Q: What does r²SCAN give for monoclinic AuAc₃O₆ (P2/m)?
A: The average volume per atom is 17 Å³ per atom.

Q: What does r²SCAN give for orthorhombic Ca₂Pt₂Ag (Immm)?
A: The theoretical density is 8.90 g/cm^3, the E_coh per atom is 4.50 eV atom⁻¹ and the total DOS at the Fermi energy is 0.31 per eV per atom.

Task: estimate the r2SCAN+rVV10 result for SrPdTl2 (Cmcm).
Answer: computed bandgap energy 0.0 eV

Task: estimate the r²SCAN result for cubic TaCoIr₆ (Fm3̄m).
Answer: shear modulus μ 197 GPa and elastic modulus 493 GPa

Task: estimate the r²SCAN result for RuTeSe (P213).
Answer: average volume per atom 20 Å³ per atom

Task: estimate the r²SCAN result for NaPF6 (R-3).
Answer: theoretical density 2.76 g/cm^3, decomposition energy (negative if stable) -126 meV per atom and E_coh per atom 4.18 eV atom⁻¹
In the lab, NaPF6 (cubic, Fm-3m) shows a density of 2.505 g/cm³.

Q: What does DD-RSH-CAM with spin-orbit coupling give for defect chalcopyrite mercury indium selenide?
A: The computed DD-RSH-CAM Eg(min. direct) − Eg(fundamental) is 0.00 eV.

Task: estimate the r²SCAN result for rock salt hafnium(IV) carbide.
Answer: E_form -1.1 eV atom⁻¹
In the lab, it shows a formation enthalpy of -225.9 kJ/mol (cubic, 298 K).

Q: What does GW (G₀W₀@r2SCAN) give for monoclinic Li₂BeTiO₄ (Pc)?
A: The computed bandgap energy is 7.8 eV.

Q: What does HSE give for PaNSe (P4/nmm)?
A: The computed lowest direct bandgap is 0.39 eV.

Q: What does r²SCAN give for orthorhombic La₂Au₂ZnGe (Pmmn) (no spin)?
A: The computed bandgap energy is 0.0 eV.

Q: What does r2SCAN+U give for monoclinic nickel(II) metaphosphate (NiP₂O₆) (C2/c)?
A: The average volume per atom is 11 Å³ per atom.

Task: estimate the r2SCAN+rVV10 result for Mg2MnN2 (I4/mmm).
Answer: site magnetic moment (max.) 3.52 Bohr magnetons, saturation magnetisation μ_0M_s 0.00 T and energy by which FM order is favored over the best competing order -148 meV per magnetic atom

Task: estimate the r2SCAN+rVV10 result for CdI2-type vanadium(II) iodide.
Answer: computed isolated monolayer bandgap 2.27 eV

Q: What does HSE give for cubic HfRhBi (F4̄3m)?
A: The computed bandgap energy is 0.8 eV.

Q: What does an independent-particle absorption spectrum (r2SCAN, shifted to HSE06's gap) give for KLiP2O6 (C2) (gap: HSE06, wavelength: 589, thickness: 500)?
A: The computed energy of the absorption threshold above the fundamental gap is 0.63 eV, the refractive index at 589 nm is 1.54 and the birefringence Δn at 589 nm is 0.026.